DFT results

HSE06 gives GeSi3 [Pmc21] a calculated smallest direct gap of 1.001 eV.
LDA predicts that AgInAsCl [P3m1] (under biaxial strain of -1% in the (0001) plane) has a calculated smallest direct gap of 0.154 eV.
LAK predicts that TiPtS2Se2 [P-3m1] (lattice parameters set to SnPtS2Se2 values) (remark: doubtful: the gap is so narrow that the bands may be crossed or inverted) has a calculated smallest direct gap of 0.296 eV.
vdW-DF-cx gives Sn5Ge3O8 [P4mm] (P4mm order with 50% unlike pairs) a calculated smallest direct gap of 1.354 eV.
HSE06@PBE gives jadeite (NaAlSi2O6) [C2/c] (under biaxial strain of -1.5% in the (001) plane) a calculated smallest direct gap of 7.661 eV.
optB88-vdW gives LaYAl2O6 [P4/mmm] (at a pressure of 3 GPa) a calculated smallest direct gap of 3.613 eV.
LDA gives MoSeTe [P-6m2] (+1% biaxial strain in the (0001) plane) a calculated smallest direct gap of 0.511 eV.
r²SCAN gives GeHfO4 [F-43m] a calculated smallest direct gap of 5.122 eV.
RPBE+D3 gives Si3As4 [P31c] a calculated smallest direct gap of 0.302 eV.
HSE06 gives La2YTaO7 [Cmmm] a calculated smallest direct gap of 4.730 eV.
PBE0@PBE predicts that MgCdS2 [P3m1] (-1% [11-20] uniaxial strain) has a calculated smallest direct gap of 3.662 eV.
HSE06@PBE predicts that Si2GeO6 [C2] (under biaxial strain of -0.8% in the (010) plane) has a calculated smallest direct gap of 6.709 eV.
PBE0@PBE predicts that Na2TaNbO6 [R3] (under biaxial strain of +0.75% in the (0001) plane) has a calculated smallest direct gap of 6.922 eV.
r²SCAN predicts that Na3Y3Se5S [Cm] (at a pressure of 4 GPa) has a calculated smallest direct gap of 2.662 eV.
GW (G0W0 from PBE) predicts that lithium hexafluorophosphate [R-3] has a calculated smallest direct gap of 12.99 eV.
GW (G0W0 from PBEsol) predicts that AlBNP [P3m1] (-1% biaxial strain in the (0001) plane) has a calculated smallest direct gap of 2.345 eV.